zinc gallium silicon indium oxide glass (Ga/(Zn+Ga+Si+In) = 0.17, Si/(Zn+Ga+Si+In) = 0.12, In/(Zn+Ga+Si+In) = 0.09) was studied in r2SCAN (remark: a learned potential made the glass), where its DC dielectric constant equals 11.989.
Ge–As–Se glass (14 at.% Ge, 16 at.% As and 70 at.% Se) was studied in r2SCAN+rVV10 (remark: a learned potential made the glass), where its electronic dielectric constant equals 7.22 and its relative permittivity ε$_{r}$ (static) equals 11.3.
Within r2SCAN+rVV10, SiCaAlON glass (30.4 at.% Si, 7.2 at.% Ca, 4.6 at.% Al, 23.7 at.% O and 34.1 at.% N) (remark: a learned potential made the glass) is found to have a harmonic c$_{V}$ at 500 K of 0.936 J g⁻¹ K⁻¹ and a harmonic c$_{V}$ at 600 K of 0.996 J g⁻¹ K⁻¹.
Within r2SCAN+rVV10, silicon aluminum oxide glass (Al/(Si+Al) = 0.43) (remark: a learned potential made the glass; this method failed its lab check; its conductivities tend to be low) is found to have an Allen–Feldman κ at 100 K of 0.460 W/m·K, an Allen–Feldman κ at 150 K of 0.660 W/m·K, an Allen–Feldman κ at 200 K of 0.803 W/m·K, an Allen–Feldman κ at 250 K of 0.907 W/m·K, an Allen–Feldman κ at 400 K of 1.09 W/m·K and an Allen–Feldman κ at 500 K of 1.15 W/m·K.
Within r2SCAN+rVV10, hafnium zirconium tantalum aluminum oxide glass (Zr/(Hf+Zr+Ta+Al) = 0.24, Ta/(Hf+Zr+Ta+Al) = 0.15, Al/(Hf+Zr+Ta+Al) = 0.09) (remark: a learned potential made the glass) is found to have a mean Born charge of Al of 3.15 e, a mean Born charge of Hf of 5.10 e, a mean Born charge of O of -2.48 e, a mean Born charge of Ta of 5.89 e and a mean Born charge of Zr of 5.12 e.
SiC glass (atomic ratio Si:C = 64:36, 2.618 g/cc) was studied in r2SCAN+rVV10 (remark: a learned potential made the glass; this method failed its lab check; its conductivities tend to be low), where its Allen–Feldman κ at 100 K equals 0.446 W/m·K, its Allen–Feldman κ at 150 K equals 0.661 W/m·K, its Allen–Feldman κ at 200 K equals 0.799 W/m·K, its Allen–Feldman κ at 250 K equals 0.888 W/m·K, its Allen–Feldman κ at 400 K equals 1.02 W/m·K and its Allen–Feldman κ at 500 K equals 1.05 W/m·K.
AsSe glass (atomic ratio As:Se = 10:90) was studied in r2SCAN+rVV10 (remark: a learned potential made the glass; this method failed its lab check; its conductivities tend to be low), where its Allen–Feldman κ at 100 K equals 0.126 W/m·K, its Allen–Feldman κ at 150 K equals 0.132 W/m·K, its Allen–Feldman κ at 200 K equals 0.134 W/m·K, its Allen–Feldman κ at 250 K equals 0.136 W/m·K, its Allen–Feldman κ at 400 K equals 0.137 W/m·K and its Allen–Feldman κ at 500 K equals 0.137 W/m·K.
As–Se glass (17 at.% As and 83 at.% Se) was studied in r2SCAN (remark: a learned potential made the glass), where its DC dielectric constant equals 9.648.
Electrons trapped by the film itself in AlMgO glass (atomic ratio Al:Mg:O = 28.6:14.3:57.1) was studied in HSE06 (remark: this method missed its lab check; a learned potential made the glass; only 2 of 6 sites gave a value), where its std. dev. over sites, vertical level vs. VBM, -1 → -2 equals 0.13 eV.
amorphous Si12Sb10As7Te71 was studied in a learned potential, where its dens. equals 5.253 g/cm³, its atomic density (N) equals 28.399 atoms/nm³ and its average coordination number equals 2.647.
amorphous Si61Mg23B16 oxynitride with 47% N was studied in r2SCAN+rVV10 (remark: a learned potential made the glass), where its longitudinal wave velocity equals 7.90 km/s and its shear wave speed equals 4.44 km/s.
amorphous Hf52Si33La15 oxide was studied in r2SCAN+rVV10 (remark: a learned potential made the glass), where its dens. equals 6.631 g/cm³, its E-modulus equals 107.098 GPa, its mean cationic coordination number ⟨CN⟩ equals 5.649, its avg. bond length equals 2.069 Å and its energy of formation equals -3.489 eV/atom.
Within r2SCAN+rVV10, hafnium aluminum zinc oxide glass (Al/(Hf+Al+Zn) = 0.4, Zn/(Hf+Al+Zn) = 0.11) (remark: a learned potential made the glass) is found to have an electronic dielectric constant of 3.75 and a relative permittivity ε$_{r}$ (static) of 15.2.
SiBON glass (37.6 at.% Si, 2 at.% B, 24.8 at.% O and 35.6 at.% N) was studied in r2SCAN+rVV10 (remark: a learned potential made the glass), where its harmonic c$_{V}$ at 100 K equals 0.182 J g⁻¹ K⁻¹, its harmonic c$_{V}$ at 150 K equals 0.334 J g⁻¹ K⁻¹, its harmonic c$_{V}$ at 200 K equals 0.474 J g⁻¹ K⁻¹, its harmonic c$_{V}$ at 250 K equals 0.597 J g⁻¹ K⁻¹, its harmonic c$_{V}$ at room temperature equals 0.702 J g⁻¹ K⁻¹ and its harmonic c$_{V}$ at 400 K equals 0.862 J g⁻¹ K⁻¹.
Within r2SCAN+rVV10, Si–C–O–H glass (17 at.% Si, 63 at.% C, 7 at.% O and 13 at.% H, 2.606 g/cc) (remark: a learned potential made the glass) is found to have an E-modulus of 236.106 GPa, an average coordination number of 3.408, an avg. bond length of 1.641 Å, an energy of formation of 0.096 eV/atom and a calculated pressure of 7.089 GPa.
Within r2SCAN+rVV10, amorphous Al53Si34Y13 oxide (remark: a learned potential made the glass; this method failed its lab check; its conductivities tend to be low) is found to have an Allen–Feldman κ at 600 K of 1.23 W/m·K.
Within r2SCAN with HSE06's shift, amorphous Sn7Se74S19 (remark: a learned potential made the glass) is found to have a refractive index at 1550 nm of 2.519.
Within r2SCAN+rVV10, Ge–Si–Te–Se glass (25 at.% Ge, 6 at.% Si, 41 at.% Te and 28 at.% Se) (remark: a learned potential made the glass) is found to have an electronic dielectric constant of 10.6 and a relative permittivity ε$_{r}$ (static) of 16.0.
SnO glass (atomic ratio Sn:O = 33.3:66.7) was studied in HSE06 (remark: a learned potential made the glass), where its theoretical band gap with tail states included equals 2.31 eV.
zirconium aluminum oxide glass (Al/(Zr+Al) = 0.32) was studied in r2SCAN+rVV10 (remark: a learned potential made the glass), where its mass density ρ$_{m}$ equals 4.89 g/cm³.
Within r2SCAN+rVV10, tin magnesium indium oxide glass (Mg/(Sn+Mg+In) = 0.29, In/(Sn+Mg+In) = 0.16) (remark: a learned potential made the glass) is found to have a dens. of 5.899 g/cm³, an E-modulus of 125.765 GPa, a mean cationic coordination number ⟨CN⟩ of 5.539, an avg. bond length of 2.073 Å and an energy of formation of -2.024 eV/atom.
Within r2SCAN+rVV10, zirconium titanium tantalum oxide glass (Ti/(Zr+Ti+Ta) = 0.25, Ta/(Zr+Ti+Ta) = 0.08) (remark: a learned potential made the glass) is found to have a mean Born charge of O of -2.60 e, a mean Born charge of Ta of 6.05 e, a mean Born charge of Ti of 5.03 e and a mean Born charge of Zr of 5.33 e.
Si$_{0.661}$N$_{0.339}$:H glass (38 at.% H, 2.170 g/cc) was studied in r2SCAN+rVV10 (remark: a learned potential made the glass), where its mean Born charge of H equals -0.48 e, its mean Born charge of N equals -2.68 e and its mean Born charge of Si equals 1.83 e.
zirconium hafnium niobium yttrium oxide glass (Hf/(Zr+Hf+Nb+Y) = 0.26, Nb/(Zr+Hf+Nb+Y) = 0.23, Y/(Zr+Hf+Nb+Y) = 0.15) was studied in r2SCAN+rVV10 (remark: a learned potential made the glass; this method failed its lab check; its conductivities tend to be low), where its κ$_{AF}$ at room temperature equals 0.932 W/m·K and its thermal diffusivity coefficient at room temperature equals 0.369 mm²/s.